DFT results

Q: What does DFT-r2SCAN give for Al2PSb (R3m) (+2.25% uniaxial strain along [0001], other dimensions held)?
A: The lowest optical phonon at the zone centre (negative if imaginary) is 49.51 cm⁻¹.

Q: What does PET-MAD-S 1.6 (machine-learned potential) give for Al₅PSb₄ (Imm2) (remark: without LO-TO splitting)?
A: The top optical phonon is 400 cm⁻¹.

Task: estimate the DFT-PBEsol result for La₃Ga₂ (I4/mmm) (-1.5% biaxial strain in the (001) plane).
Answer: lowest optical phonon at the zone centre (negative if imaginary) 48.09 cm⁻¹

Q: What does AM05 give for Ca₂Mg₃Zn (R3̄m)?
A: The lowest optical phonon at the zone centre (negative if imaginary) is 83.81 cm⁻¹.

Task: estimate the DFT-PBEsol result for Zr3RuPd2Al3 (P-62m).
Answer: energy of formation -0.70 eV per atom

Q: What does DFT-PBEsol give for LaCoNiB₂ (I4̄m2)?
A: The bulk modulus is 144 GPa.

Task: estimate the TASK result for Ti₂V₃S₄Se₆ (P3m1).
Answer: net moment 0.22 μB per atom

Q: What does DFT-r2SCAN give for Zr₃Ir₂CuAl₃ (P6̄2m)?
A: The volume is 17.1 Å³ per atom.

Task: estimate the AM05 result for TlMgGaI₂Br₄ (C2).
Answer: mean electron mass 0.88 electron masses

Q: What does PET-OMAD-S (machine-learned potential) give for La₄AlPt₃Ge₄ (C2)?
A: The volume is 22.6 Å³ per atom.

Task: estimate the rVV10 result for Hf₃S₂Se₂Te₂ (P3m1) (-1.5% biaxial strain in the (0001) plane) (remark: without LO-TO splitting).
Answer: top optical phonon 288 cm⁻¹

Task: estimate the DFT-HSE06 result for RaSrBiAsO6 (R3).
Answer: energy of formation -1.88 eV per atom